Simulation summary

[DFT-HSE06] WRhCu4 [F-43m]: calculated band gap Eg = 0.00 eV
[OFR2] SSe2 [P41212]: calculated band gap Eg = 0.61 eV
[GW (G₀W₀@r2SCAN)] BaAsH [P2_1/m]: calculated band gap Eg = 1.55 eV
[DFT (LDA)] Nb [Fddd], +0.75% biaxial strain in the (010) plane: calculated band gap Eg = 0.00 eV [experiment: unstrained Nb (Im-3m): band gap = 0 eV (a metal, no gap)]